First-principles data

1. Mn3RhTi4 (space group P4/mmm, No. 123): DFT-PBEsol (remark: doubtful: two programs disagree under PBEsol) index of refraction at 589 nm 4.523, extinction coefficient κ (λ = 589 nm) 4.128
2. BiCdHSr (space group P4/nmm, No. 129): DFT-HSE06 (remark: doubtful) index of refraction at 589 nm 4.490